Simulation summary

shorted metal-ferroelectric-metal structure of Pca2_1 Hf0.5Zr0.5O2(001) with Mo(110) as top and bottom electrodes, 8 cation planes thick, ordered alloy, bcc Mo strained to fit the film, abrupt single-domain model, polarization counted from cubic fluorite, with Hf in place of all the outermost cations at its top interface, polarized away from the top interface by TASK on r2SCAN+rVV10 geometries (remark: not checked against measurements) -> electric field across the film thickness (negative when opposing the polarisation) 0.4 MV/cm